DFT-r2SCAN gives Ir₂Sc₇Se₂ [#44] a principal EFG component V_zz at the Ir site of 34.6 ×10²¹ V/m², an Ir-site field-gradient asymmetry parameter of 0.95, an abs(C_Q) for Ir of 682 MHz and a highest zero-field quadrupole resonance frequency of the Ir nuclei of 389 MHz.
r2SCAN+rVV10 predicts that CaAuBi2 [I4/mmm] has a principal EFG component V_zz at the Au site of -2.30 ×10²¹ V/m², an Au-site field-gradient asymmetry parameter of 0.00, an abs(C_Q) for Au of 30.4 MHz and a highest zero-field quadrupole resonance frequency of the Au nuclei of 15.2 MHz.
DFT-r2SCAN gives Au₄Mg₅Zn₄ [#87] a principal EFG component V_zz at the Au site of 10.4 ×10²¹ V/m², an Au-site field-gradient asymmetry parameter of 0.42, an abs(C_Q) for Au of 137 MHz and a highest zero-field quadrupole resonance frequency of the Au nuclei of 70.6 MHz.
r2SCAN+rVV10 predicts that Hg₂I₆LiTl [#148] has a principal EFG component V_zz at the Hg site of 51.6 ×10²¹ V/m², a Hg-site field-gradient asymmetry parameter of 0.00 and an abs(C_Q) for Hg of 483 MHz.
DFT-r2SCAN gives La4Ir2Au5 [P2/m] a principal EFG component V_zz at the Ir site of 27.9 ×10²¹ V/m², an Ir-site field-gradient asymmetry parameter of 0.91, an abs(C_Q) for Ir of 551 MHz and a highest zero-field quadrupole resonance frequency of the Ir nuclei of 311 MHz.
r2SCAN+rVV10 gives AuCaLaSe₃ [#11] a principal EFG component V_zz at the Au site of 23.1 ×10²¹ V/m², an Au-site field-gradient asymmetry parameter of 0.14, an abs(C_Q) for Au of 306 MHz and a highest zero-field quadrupole resonance frequency of the Au nuclei of 153 MHz.
DFT-r2SCAN gives Pd3Pt3In [P63/m] a principal EFG component V_zz at the Pt site of 1.00 ×10²¹ V/m² and a Pt-site field-gradient asymmetry parameter of 0.76.
DFT-r2SCAN gives La2PtAg [P4/mmm] a principal EFG component V_zz at the Pt site of -5.23 ×10²¹ V/m² and a Pt-site field-gradient asymmetry parameter of 0.00.
DFT-r2SCAN predicts that Zr2NiOsBi2 [I-42d] has a principal EFG component V_zz at the Os site of 0.95 ×10²¹ V/m², an Os-site field-gradient asymmetry parameter of 0.00, an abs(C_Q) for Os of 19.9 MHz and a highest zero-field quadrupole resonance frequency of the Os nuclei of 9.93 MHz.
DFT-r2SCAN gives AuGa₂Mg₅ [#55] a principal EFG component V_zz at the Au site of 7.59 ×10²¹ V/m², an Au-site field-gradient asymmetry parameter of 0.83, an abs(C_Q) for Au of 100 MHz and a highest zero-field quadrupole resonance frequency of the Au nuclei of 55.7 MHz.
DFT-r2SCAN predicts that Er₅Ir₄Si₁₀ [#127] has a principal EFG component V_zz at the Ir site of -8.27 ×10²¹ V/m², an Ir-site field-gradient asymmetry parameter of 0.53, an abs(C_Q) for Ir of 163 MHz and a highest zero-field quadrupole resonance frequency of the Ir nuclei of 85.3 MHz.
DFT-r2SCAN predicts that Au₂BaGa₂Hf [#187] has a principal EFG component V_zz at the Hf site of 5.51 ×10²¹ V/m².
r2SCAN+rVV10 predicts that AsAu₂KS₄ [#23] has a principal EFG component V_zz at the Au site of -46.4 ×10²¹ V/m² and an Au-site field-gradient asymmetry parameter of 0.18.
r2SCAN+rVV10 gives Fr2AuCl5 [I4mm] a principal EFG component V_zz at the Au site of -10.3 ×10²¹ V/m², an Au-site field-gradient asymmetry parameter of 0.00, an abs(C_Q) for Au of 136 MHz and a highest zero-field quadrupole resonance frequency of the Au nuclei of 68.1 MHz.
DFT-r2SCAN predicts that C₄HgN₄Se₄Zn [#82] has a principal EFG component V_zz at the Hg site of 3.43 ×10²¹ V/m², a Hg-site field-gradient asymmetry parameter of 0.00, an abs(C_Q) for Hg of 32.1 MHz and a highest zero-field quadrupole resonance frequency of the Hg nuclei of 16.1 MHz.
r2SCAN+rVV10 gives LiAu3TiTe4 [P-43m] a principal EFG component V_zz at the Au site of -8.85 ×10²¹ V/m², an Au-site field-gradient asymmetry parameter of 0.00, an abs(C_Q) for Au of 117 MHz and a highest zero-field quadrupole resonance frequency of the Au nuclei of 58.5 MHz.
DFT-r2SCAN gives Sc2ZrAuN [P4/mmm] a principal EFG component V_zz at the Au site of 1.35 ×10²¹ V/m², an Au-site field-gradient asymmetry parameter of 0.00, an abs(C_Q) for Au of 17.9 MHz and a highest zero-field quadrupole resonance frequency of the Au nuclei of 8.94 MHz.
DFT-r2SCAN predicts that Al₃Fe₂La [#191] has a principal EFG component V_zz at the La site of 12.6 ×10²¹ V/m², a La-site field-gradient asymmetry parameter of 0.00, an abs(C_Q) for La of 62.7 MHz, a highest zero-field quadrupole resonance frequency of the La nuclei of 13.4 MHz, a principal EFG component V_zz at the Fe site of -4.28 ×10²¹ V/m² and a Fe-site field-gradient asymmetry parameter of 0.00.
DFT-r2SCAN gives IrO₆PtZn [#163] a principal EFG component V_zz at the Ir site of 6.78 ×10²¹ V/m² and an Ir-site field-gradient asymmetry parameter of 0.04.
DFT-r2SCAN gives IrLaO₆Pd [#163] a principal EFG component V_zz at the Ir site of -27.5 ×10²¹ V/m² and an Ir-site field-gradient asymmetry parameter of 0.00.
DFT-r2SCAN gives LaNiIrGe2 [I-4m2] a principal EFG component V_zz at the Ir site of -13.7 ×10²¹ V/m², an Ir-site field-gradient asymmetry parameter of 0.00, an abs(C_Q) for Ir of 270 MHz and a highest zero-field quadrupole resonance frequency of the Ir nuclei of 135 MHz.
DFT-r2SCAN gives B₂LaOsRh [#22] a principal EFG component V_zz at the Os site of 35.2 ×10²¹ V/m², an Os-site field-gradient asymmetry parameter of 0.12, an abs(C_Q) for Os of 731 MHz and a highest zero-field quadrupole resonance frequency of the Os nuclei of 366 MHz.
DFT-r2SCAN gives Ba₃InPt [#12] a principal EFG component V_zz at the Pt site of -5.00 ×10²¹ V/m² and a Pt-site field-gradient asymmetry parameter of 0.79.
DFT-r2SCAN gives Co2Pd2Pt [Immm] a principal EFG component V_zz at the Pt site of -6.55 ×10²¹ V/m² and a Pt-site field-gradient asymmetry parameter of 0.76.